First-principles data

CaCuSb (P63/mmc) was studied in r2SCAN+rVV10, where its bulk modulus equals 60 GPa.